tantala (Ta₂O₅) in Pbam
functional: PBE
remark: doubtful: it includes the strain energy of another functional's geometry
energy relative to the Pmm2 structure: 8.52 meV/atom

ordered PbZr₀.₅Ti₀.₅O₃ in Pmm2, relaxed from Pm
functional: RPBE
remark: doubtful: it includes the strain energy of another functional's geometry
energy relative to the Pmm2 structure: -0.01 meV/atom